crystal  symmetry  system  theory  remark  classical capture barrier from the configuration-coordinate curves (electron capture at charge +1) [eV]  Marcus capture barrier (electron capture at charge +1) [eV]
monoclinic HfO2  P21/c, #14  Rh(i) center, total spin moment of 0 μB in the +1 charge state and 1 μB in the 0 charge state  HISS  one charge is never the lowest (negative U); a lower electronic state was found; such barriers missed their lab check, and real ones can be far lower  0.01  0.01